TlYTe2 (space group R-3m), gap: own, wavelength: 2000, thickness: 500 by r2SCAN+rVV10 with independent particles and r2SCAN+rVV10's gap, at 2000 nm → refractive index at 2000 nm 3.09, birefringence at 2000 nm 0.086